Simulation summary

Formula & Symmetry & Case & Method & Remark & Result \\
\hline
AlAs & F-43m, no. 216 & substitutional Si on the As site at the As-core 30° Shockley partial, Burgers vector 1/6⟨112⟩, line along ⟨110⟩, glide plane (111), core structure: glide set, with its core atoms paired along the line, one defect per 16.1 Å of line & HSE06 on r2SCAN geometries & the same calculation in r2SCAN missed its lab check in Si; includes the potential of a charged line, which depends on the cell & binding energy to the dislocation (positive = attractive) at a Fermi level 0.68 eV above the VBM 0.89 eV; binding energy to the dislocation (positive = attractive) at a Fermi level 1.34 eV above the VBM 0.89 eV \\
AlP & F-43m, no. 216 & Zn interstitial at the P-core 30° Shockley partial dislocation, Burgers vector 1/6⟨112⟩, line along ⟨110⟩, glide plane (111), core structure: glide set, with its core atoms paired along the line, one defect per 15.5 Å of line & r2SCAN meta-GGA & this method missed its lab check in Si & defect–dislocation interaction energy at defect charge q = 0, with attraction counted as positive 3.11 eV \\